DFT results

Formula  Case  Functional  Remark  Shortest Al-O bond length between adsorbate and surface [Å]  Largest Al-H bond length change upon adsorption [Å]  Largest Al-C bond length change upon adsorption [Å]
AlHMe2 adsorbed on amorphous SiO2 with 4.1 OH per nm²  molecular adsorption, coverage 0.69 nm⁻²  r²SCAN+rVV10  one small patch, and a learned potential made the glass; the surface is metastable, as it has a lower form; at best metastable, as a reacted form is lower in r2SCAN+rVV10  1.97  0.060  0.010